DFT results

amorphous SiO2 with 4.1 OH/nm², gain peak (mostly the antisymmetric deformation of CH3 bonded to Si) in the infrared difference spectrum (after less before, reacting groups only, field normal to the surface, 20 cm-1 line width) of the step O-H* + SiMe3(NMe2) → O-SiMe2(NMe2)* + CH4, 1.5 nm² surface cell by r²SCAN+rVV10 (remark: such values missed their lab check in r2SCAN+rVV10; one small patch, and a learned potential made the glass; noisy force constants; the product may have lower forms) → wave number (harmonic) 1450 1/cm
AlN(10-10), with one NH2 on each top Al and one H on each top N, band of the wag of CH2 bonded to C and N (2 modes per cell) at the reacting site after the step N-H* + Hf(NEtMe)4 → N-Hf(NEtMe)3* + HNEtMe, 0.9 nm² cell by GGA-PBEsol (remark: the product may have lower forms) → intensity-weighted band centre (harmonic) 1298 1/cm
Si(100)-(2×1), with one H on each dimer atom, band of the Si-Si stretch of Si bonded to C, two O and Si (mixed with the motion of the slab's own bonds; one mode per cell) at the reacting site after the step Si-H* + Si(nPr)(OMe)3 → Si-Si(nPr)(OMe)2* + MeOH, 1.2 nm² cell by rev-vdW-DF2 (remark: the product may have lower forms) → wave number (harmonic) 469 1/cm
α-alumina, carbon dopant on an aluminum site adjacent to the oxygen self-interstitial (C_{Al}–O_{i}), charge +2, C1 symmetry, local vibrational mode: the 2nd highest of 5 by PBEsol at r²SCAN's lattice (remark: its lab check passed, but had no case like this) → wave number within the harmonic approximation 1089 1/cm
gaseous MoH2⁻, sextet, anion of: molybdenum dihydride by ωB97X-D3(BJ) → harmonic vibrational wavenumber (mode 1 of 4, in increasing order) 241 1/cm, harmonic vibrational wavenumber (mode 2 of 4, in increasing order) 242 1/cm, harmonic vibrational wavenumber (mode 3 of 4, in increasing order) 1200 1/cm, harmonic vibrational wavenumber (mode 4 of 4, in increasing order) 1427 1/cm
(0001) face of beta-Si3N4 carrying 6.0 NH2 sites and 6.0 NH sites per nm², band of the antisymmetric N-H stretch of NH2 bonded to Si (one mode per cell) at the reacting site after the step Mo(CO)6 → Mo(CO)5* + CO, 1.5 nm² surface cell by rev-vdW-DF2 (remark: such values missed their lab check in r2SCAN+rVV10; the product may have lower forms) → wave number (harmonic) 3467 1/cm
monoclinic hafnium oxide (No. 14), nitrogen at an interstitial site adjacent to nitrogen at an interstitial site (N_{i}–N_{i}), charge +2, at a 3-fold site of O, C1 symmetry, local vibrational mode: the 3rd highest of 4 by RPBE at r²SCAN's lattice (remark: its lab check passed, but had no case like this) → wave number within the harmonic approximation 1040 1/cm